nickel monoaluminide (#221), solute Ta atoms, chemical potentials bounded by the elemental phases or spontaneous vacancy formation, competing compounds not considered | PBEsol on r²SCAN geometries (remark: the same calculation in r2SCAN missed its lab check; this route is in doubt) | activation energy for Ni-vacancy-mediated diffusion at equilibrium under Ni-rich conditions, referenced to the most stable site: 6.61 eV | activation energy for Al-vacancy-mediated diffusion at equilibrium under Ni-rich conditions, referenced to the most stable site: 2.64 eV | activation energy for Ni-vacancy-mediated diffusion at equilibrium under Al-rich conditions, referenced to the most stable site: 3.26 eV | activation energy for Al-vacancy-mediated diffusion at equilibrium under Al-rich conditions, referenced to the most stable site: 3.76 eV
nickel monosilicide (#62), solute Mo atoms, chemical potentials bounded by the elemental phases or spontaneous vacancy formation, competing compounds not considered | optB86b-vdW on r²SCAN geometries (remark: the same calculation in r2SCAN missed its lab check) | activation energy for Ni-vacancy-mediated diffusion at equilibrium under Ni-rich conditions, referenced to the most stable site: 3.75 eV | activation energy for Ni-vacancy-mediated diffusion at equilibrium under Si-rich conditions, referenced to the most stable site: 2.77 eV